Calculated properties

Q: What does r²SCAN shifted to the HSE06 gap give for Lu5Ru2O12 in C2/m?
A: The refractive index at long wavelengths is 2.46, the electronic permittivity is 6.08, the refractive index at 589 nm is 2.35, the birefringence at long wavelengths is 0.501, the birefringence at 589 nm is 0.658 and the onset of direct absorption at 1 per μm is 1.48 eV.

Task: estimate the r²SCAN shifted to the HSE06 gap result for CaCuPtO4 in C2/c.
Answer: refractive index at long wavelengths 2.25, electronic permittivity 5.06, refractive index at 589 nm 2.34, birefringence at long wavelengths 0.158, birefringence at 589 nm 0.185 and Abbe number 16

Task: estimate the r²SCAN+U+rVV10 shifted to the HSE06 gap result for K6Co3Cl14 in P1.
Answer: refractive index at long wavelengths 1.77, electronic permittivity 3.15, refractive index at 589 nm 1.98, birefringence at long wavelengths 0.046, birefringence at 589 nm 0.145 and onset of direct absorption at 1 per μm 1.73 eV

Q: What does r²SCAN+U shifted to the HSE06 gap give for Sr3Cr2NbO9 in P-3m1?
A: The refractive index at long wavelengths is 2.60, the electronic permittivity is 6.94, the refractive index at 589 nm is 1.53, the birefringence at long wavelengths is 1.001, the birefringence at 589 nm is 2.306 and the onset of direct absorption at 1 per μm is 1.34 eV.

Task: estimate the r²SCAN+rVV10 shifted to the HSE06 gap result for K4La3UTe8 in R-3m.
Answer: refractive index at long wavelengths 2.39, electronic permittivity 5.74, refractive index at 589 nm 2.41, birefringence at long wavelengths 0.179, birefringence at 589 nm 0.089 and onset of direct absorption at 1 per μm 1.44 eV

Q: What does r²SCAN shifted to the HSE06 gap + SOC give for BiAsN in C2/m (remark: The value of refractive_index_at_long_wavelengths lies beyond what a crystal can have, so it's doubtful; The value of electronic_permittivity lies beyond what a crystal can have, so it's doubtful)?
A: The refractive index at long wavelengths is 10.55 and the refractive index at 589 nm is 1.50.

Q: What does r²SCAN shifted to the HSE06 gap give for CaBiF6 in R-3?
A: The refractive index at long wavelengths is 1.63, the electronic permittivity is 2.65, the refractive index at 589 nm is 1.45, the birefringence at long wavelengths is 0.038, the birefringence at 589 nm is 0.044 and the onset of direct absorption at 1 per μm is 1.63 eV.

Q: What does r²SCAN shifted to the HSE06 gap give for LaCeH2S2 in P-6m2?
A: The refractive index at long wavelengths is 2.38, the electronic permittivity is 5.68, the refractive index at 589 nm is 2.49, the birefringence at long wavelengths is 0.075, the birefringence at 589 nm is 0.101 and the onset of direct absorption at 1 per μm is 2.69 eV.

Q: What does r²SCAN+rVV10 shifted to the HSE06 gap give for Tl5AuCl4 in I4/m?
A: The refractive index at long wavelengths is 3.05 and the refractive index at 589 nm is 2.49.

Q: What does r²SCAN+U shifted to the HSE06 gap give for Li3Co2Fe2O8 in P-1?
A: The refractive index at long wavelengths is 2.27, the electronic permittivity is 5.16, the refractive index at 589 nm is 2.43, the birefringence at long wavelengths is 0.134, the birefringence at 589 nm is 0.199 and the onset of direct absorption at 1 per μm is 2.60 eV.

Q: What does r²SCAN shifted to the HSE06 gap give for LaO(O2) in Cmcm?
A: The refractive index at long wavelengths is 2.40, the electronic permittivity is 5.78, the refractive index at 589 nm is 3.25, the birefringence at long wavelengths is 0.449, the birefringence at 589 nm is 2.344 and the onset of direct absorption at 1 per μm is 1.95 eV.

Task: estimate the r²SCAN+rVV10 shifted to the HSE06 gap result for Cs6Cl5 in C2/m.
Answer: refractive index at long wavelengths 1.88, electronic permittivity 3.54, refractive index at 589 nm 1.18, birefringence at long wavelengths 0.035, birefringence at 589 nm 0.148 and onset of direct absorption at 1 per μm 0.90 eV

Task: estimate the r²SCAN+rVV10 shifted to the HSE06 gap result for NaTeCl6 in C2/m.
Answer: refractive index at long wavelengths 2.20, electronic permittivity 4.87, refractive index at 589 nm 1.95, birefringence at long wavelengths 0.343, birefringence at 589 nm 0.294 and onset of direct absorption at 1 per μm 0.97 eV

Task: estimate the r²SCAN+U+rVV10 shifted to the HSE06 gap result for CaFeCl6 in C2/c.
Answer: refractive index at long wavelengths 2.12, electronic permittivity 4.60, refractive index at 589 nm 2.74, birefringence at long wavelengths 0.659, birefringence at 589 nm 2.149 and onset of direct absorption at 1 per μm 1.63 eV

Task: estimate the r²SCAN+U shifted to the HSE06 gap result for GdYCr2O8 in I-4m2.
Answer: refractive index at long wavelengths 2.15, electronic permittivity 4.64, refractive index at 589 nm 2.44, birefringence at long wavelengths 0.129, birefringence at 589 nm 0.048 and onset of direct absorption at 1 per μm 2.43 eV

Q: What does r²SCAN shifted to the HSE06 gap give for LiAg2PbF8 in P1?
A: The refractive index at long wavelengths is 2.06, the electronic permittivity is 4.29, the refractive index at 589 nm is 1.45, the birefringence at long wavelengths is 0.584, the birefringence at 589 nm is 0.520 and the onset of direct absorption at 1 per μm is 1.22 eV.

Task: estimate the r²SCAN+rVV10 shifted to the HSE06 gap result for K3Y2USe6 in C2/m.
Answer: refractive index at long wavelengths 2.36, electronic permittivity 5.59, refractive index at 589 nm 2.11, birefringence at long wavelengths 0.255, birefringence at 589 nm 0.103 and onset of direct absorption at 1 per μm 1.23 eV

Task: estimate the r²SCAN shifted to the HSE06 gap result for Ba3InRh2O9 in P63/mmc.
Answer: refractive index at long wavelengths 3.46, electronic permittivity 12.9, refractive index at 589 nm 1.57, birefringence at long wavelengths 2.097, birefringence at 589 nm 2.098 and onset of direct absorption at 1 per μm 0.97 eV

Q: What does r²SCAN+U+rVV10 shifted to the HSE06 gap give for Mn(CO3)(O2) in P1?
A: The refractive index at long wavelengths is 1.82, the electronic permittivity is 3.35, the refractive index at 589 nm is 2.08, the birefringence at long wavelengths is 0.479, the birefringence at 589 nm is 0.828 and the onset of direct absorption at 1 per μm is 2.33 eV.

Task: estimate the r²SCAN+U shifted to the HSE06 gap result for CaVSb2O8 in Cmmm.
Answer: refractive index at long wavelengths 2.06, electronic permittivity 4.25, refractive index at 589 nm 2.13, birefringence at long wavelengths 0.171, birefringence at 589 nm 0.197 and onset of direct absorption at 1 per μm 3.57 eV

Q: What does r²SCAN+rVV10 shifted to the HSE06 gap give for Na2CeNdSe4 in P2/m?
A: The refractive index at long wavelengths is 2.19, the electronic permittivity is 4.80, the refractive index at 589 nm is 2.27, the birefringence at long wavelengths is 0.111, the birefringence at 589 nm is 0.133 and the onset of direct absorption at 1 per μm is 2.84 eV.

Q: What does r²SCAN+U+rVV10 shifted to the HSE06 gap give for Mn(SO4)2 in P-1?
A: The refractive index at long wavelengths is 2.09, the electronic permittivity is 4.38, the refractive index at 589 nm is 2.30, the birefringence at long wavelengths is 0.266, the birefringence at 589 nm is 0.476 and the onset of direct absorption at 1 per μm is 2.72 eV.

Q: What does r²SCAN+rVV10 shifted to the HSE06 gap give for In3NpBr7 in Cm?
A: The refractive index at long wavelengths is 2.44, the electronic permittivity is 5.98, the refractive index at 589 nm is 2.20, the birefringence at long wavelengths is 0.408, the birefringence at 589 nm is 0.342 and the onset of direct absorption at 1 per μm is 1.29 eV.

Task: estimate the r²SCAN+U shifted to the HSE06 gap result for Tm3U2O10 in C2/m.
Answer: refractive index at long wavelengths 2.48, electronic permittivity 6.26, refractive index at 589 nm 2.14, birefringence at long wavelengths 0.681, birefringence at 589 nm 0.470 and onset of direct absorption at 1 per μm 1.76 eV

Task: estimate the r²SCAN+U+rVV10 shifted to the HSE06 gap result for V3TeBr4Cl3 in P1.
Answer: refractive index at long wavelengths 2.26, electronic permittivity 5.12, refractive index at 589 nm 2.52, birefringence at long wavelengths 0.240, birefringence at 589 nm 0.599 and onset of direct absorption at 1 per μm 1.98 eV

Task: estimate the r²SCAN+U+rVV10 shifted to the HSE06 gap result for MnAuBr4 in P-1.
Answer: refractive index at long wavelengths 2.69, electronic permittivity 7.49, refractive index at 589 nm 2.37, birefringence at long wavelengths 1.197, birefringence at 589 nm 0.449 and onset of direct absorption at 1 per μm 1.09 eV

Q: What does r²SCAN shifted to the HSE06 gap give for Ca5NbN4F2 in Amm2?
A: The refractive index at long wavelengths is 2.44, the electronic permittivity is 5.98, the refractive index at 589 nm is 1.86, the birefringence at long wavelengths is 0.300, the birefringence at 589 nm is 1.164 and the onset of direct absorption at 1 per μm is 1.22 eV.

Q: What does r²SCAN+rVV10 shifted to the HSE06 gap give for Cs2MgPuBr6 in Fm-3m?
A: The refractive index at long wavelengths is 1.89, the electronic permittivity is 3.57, the refractive index at 589 nm is 2.08, the onset of direct absorption at 1 per μm is 1.38 eV, the theoretical onset above band gap is 0.06 eV and the onset of direct absorption at 10 per μm is 2.28 eV.

Task: estimate the r²SCAN+U shifted to the HSE06 gap result for MnV2O4 in I41/a.
Answer: refractive index at long wavelengths 2.15, electronic permittivity 4.61, refractive index at 589 nm 2.26, birefringence at long wavelengths 0.082, birefringence at 589 nm 0.114 and Abbe number 8.9

Q: What does r²SCAN shifted to the HSE06 gap give for Ag2ZnZr2F14 in C2/m?
A: The refractive index at long wavelengths is 1.69, the electronic permittivity is 2.88, the refractive index at 589 nm is 1.78 and the Abbe number is 7.0.

Q: What does r²SCAN+rVV10 shifted to the HSE06 gap give for Li3PuCl8 in R-3m?
A: The refractive index at long wavelengths is 2.04, the electronic permittivity is 4.16, the refractive index at 589 nm is 1.64, the birefringence at long wavelengths is 0.043, the birefringence at 589 nm is 0.246 and the onset of direct absorption at 1 per μm is 1.12 eV.

Q: What does r²SCAN+rVV10 shifted to the HSE06 gap give for CsVSeS2 in P-1?
A: The refractive index at long wavelengths is 2.60, the electronic permittivity is 6.84, the refractive index at 589 nm is 3.23, the birefringence at long wavelengths is 0.690, the birefringence at 589 nm is 1.279 and the onset of direct absorption at 1 per μm is 1.75 eV.